* H_i in a-In-Ga-O (In:Ga = 1:2), 180-atom model no. 8: HSE06 (relaxed in HSE06) (remark: a learned potential made the glass; not checked against measurements; the RPA puts such levels lower in energy) energy below the CB edge at which the formation energies of the most stable +1 site and the most stable -1 site cross (hydride only for charge -1) -0.86 eV, thermodynamic (+1/-1) level measured downwards from the conduction band minimum, with the site optimized separately for each charge state -0.42 eV
* Si–Si bond cleavage by water in the Si cluster model Si(SiH3)(OH)F-SiH3 in the aqueous phase, associative mechanism, in pure water, 3 extra water molecules treated explicitly: ωB97M-V/SMD//B3LYP-D4 (remark: this method missed its lab check; the change with temperature is unreliable) Gibbs energy of activation at 80 °C taken as the largest increase from the reactants or any preceding minimum 89.7 kJ mol⁻¹, log₁₀(k_TST/s⁻¹) per bond (pure H₂O, 80 °C) -0.4, Gibbs energy of activation at 160 °C taken as the largest increase from the reactants or any preceding minimum 103.4 kJ mol⁻¹, log₁₀(k_TST/s⁻¹) per bond (pure H₂O, 160 °C) 0.5
* bare C54-TiSi2(001), reaction Ru(tmm)(CO)3 → Ru(tmm)(CO)2* + CO* (Ru(tmm)(CO)3 = tricarbonyl(trimethylenemethane)ruthenium) at a full inhibitor layer of acetic acid (bound by AcOH → C2H3O2* + H*; 3.2 per nm²), less one molecule per cell,, 1.57 nm² cell: rev-vdW-DF2//r²SCAN+rVV10 (remark: not checked against measurements; a spectator ligand has slipped on or left its metal; from a constrained structure, not a true saddle; the slab has a lower form) E_TS relative to the separated reactants 0.02 eV, inhibitor-induced shift in transition-state energy (inhibited minus uninhibited surface, each at its best site) 2.28 eV
* AlAs, Mg at an interstitial site: HSE06 nearest-neighbour Mg–As distance, charge state +2 2.52 Å
* aqueous cleavage of the Si-O bond of SiF3-OB(OH)3⁻ (a cluster model of borosilicate glass) by water, associative mechanism, in pure water, 3 extra water molecules treated explicitly: LC-ωPBE-D3(BJ)/SMD//B3LYP-D4 (remark: this method missed its lab check; no saddle was found, so a constrained structure stands in for it) Gibbs free energy change at 25 °C on going from the separated reactants to transition state 4 (breaking of the Si-O bond) 24.1 kJ mol⁻¹
* bare W(110), reaction Ru(EtCp)2 → C14H17Ru* + H* (by C-H scission; Ru(EtCp)2 = bis(ethylcyclopentadienyl)ruthenium) at a full inhibitor layer of (dimethylamino)trimethylsilane (bound by SiMe3(NMe2) → SiC5H14N* + ½ H2; 2.0 per nm²), less one molecule per cell,, 1.48 nm² cell: optB88-vdW//r²SCAN+rVV10 (remark: not checked against measurements; other bonds change too) E_TS relative to the separated reactants -2.66 eV, inhibitor-induced shift in transition-state energy (inhibited minus uninhibited surface, each at its best site) 0.46 eV, final-state energy with products adsorbed, relative to reactants at infinite separation -3.64 eV
* AlN, Ru dopant on an Al site, net spin moment: 1 μB for charge 0, 2 μB for charge -1: HISS (remark: the spin is unsure; such values missed their lab check) vertical optical emission energy, conduction band to defect, charge 0 before capture 2.00 eV, vertical defect-to-conduction-band transition energy, initial charge -1 3.59 eV, vertical PL energy, valence band hole captured by the defect at q = -1 3.02 eV, E_abs for hole photoemission to the valence band from q = 0 (vertical) 4.62 eV
* the reaction CH2NH2* → CH2* + NH2* on Si-terminated tetragonal WSi2(112): harmonic transition-state theory on r²SCAN+rVV10//rev-vdW-DF2 (remark: the same calculation in rev-vdW-DF2 missed its lab check on barriers; the surface itself rearranges) log10 of the reverse rate coefficient in s⁻¹ per surface site at 300 °C, for unit coverages of the reacting species -5.7
* intermediate of the gas-phase ligand exchange MoO2Br2 + Al(N(CH3)2)3 → MoO2(N(CH3)2)Br + Al(N(CH3)2)2Br, spin multiplicity 1, containing both the breaking and the forming bonds: ωB97M-V//ωB97X-D3(BJ) (remark: not checked against measurements) relative enthalpy at 298 K (vs. separated reactants) -130.0 kJ mol⁻¹
* HexSH adsorbed on 4H-SiC(0001), with one OH on each top Si atom, adsorbed without dissociation, 0.56/nm²: rev-vdW-DF2//r²SCAN+rVV10 (remark: not checked against measurements; an idealized termination) E_ads (negative for stable adsorption) -0.55 eV
* amorphous Al2O3 film surface with an areal OH density of 7.2/nm², reaction [C2H5O]* + HfCl4 → Cl* + [C2H5O]HfCl3 at a full inhibitor layer of ethanol (bound by EtOH + OH* → C2H5O* + H2O; 5.4 per nm²), cell footprint 1.11 nm², gas pressure set to 10 Pa: transition-state theory on ωB97M-V//r²SCAN+rVV10 (remark: not checked against measurements; from a constrained structure, not a true saddle; one patch of a glass that a learned potential made; the slab has a lower form; with estimated vibrations) Arrhenius activation energy for reaction from the adsorbed state (250 °C) 0.51 eV, log10 of the first-order rate constant for reaction of the adsorbed species, in s⁻¹, at 250 °C 8.2, log10 of the reactive sticking coefficient at 250 °C 0.0
* Al on Ru's site in a stack of amorphous SiO2 between Ru(0001) electrodes with 1.1 more O per nm², in the electrode's outer plane at interface 1, at a site bonded to 1 O + 9 Ru, 10.5×10¹³ per cm²: HSE06 (remark: one site in one model; run without spin) net Bader charge of the Al atom 1.87 e
* Si, N at an interstitial site, total magnetic moment 1 μB for q = 0 and 0 μB for q = -1, metastable configuration at q = 0: HSE06 configuration coordinate displacement ΔQ for the 0/-1 transition 1.85 amu^½ Å, max. atomic displacement, 0/-1 0.33 Å
* InGaZnO4 (amorphous, low density, 4.75 g/cm³), H atom (neighbours In at 1.72 Å (which has 4 O), Zn at 2.15 Å (4 O); nearest O at 2.29 and 2.68 Å) at an O vacancy holding one H (charge -1; as H on metal; the missing O was bonded to 3 In; nearest metals In at 1.6 Å, In at 1.9 Å, In at 2.1 Å, Zn at 3.0 Å and Zn at 3.3 Å): HSE06 on r²SCAN geometries (remark: such values missed their lab check, which had only other elements; a learned potential made the glass; it may ionize in a larger cell; metals trap two of the electrons, and in HSE06 such forms are almost never as stable as charge +1) quadrupolar coupling C_Q(²H) 0.073 MHz, asymmetry parameter of the nuclear quadrupole interaction 0.03
* zinc-blende GaAs (space group F-43m), Si on As's site next to a vacancy of As, charge +2: r2SCAN (remark: such values missed their lab check, which had only other elements; one k-point can split like atoms by about 0.3 eV) ΔE_B(Ga 2p) w.r.t. perfect bulk (initial-state approx., 1 atom, 1.7 Å from defect center) 0.52 eV, initial-state Ga 2p BE shift vs. the perfect crystal (avg. of 2 atoms, 3.1 Å from defect center) -0.04 eV, initial-state Ga 2p BE shift vs. the perfect crystal (avg. of 2 atoms, 3.6 Å from defect center) 1.07 eV, ΔE_B(Ga 2p) w.r.t. perfect bulk (initial-state approx., 1 atom, 4.2 Å from defect center) -0.03 eV, ΔE_B(Ga 2p) w.r.t. perfect bulk (initial-state approx., 1 atom, 4.8 Å from defect center) 1.11 eV
* bare Mo(110), band of the in-plane vibration of H bonded to three Mo (mixed with the up-and-down vibration of H bonded to three Mo; the higher in wavenumber of 2 such; one mode per cell) at the reacting site before the step F* + H* → HF (earlier: HF dissociates at a bond to H), 1.1 nm² cell: rev-vdW-DF2 (remark: not checked against measurements) IR intensity per cell from the dynamic dipole normal to the surface 0.8 km/mol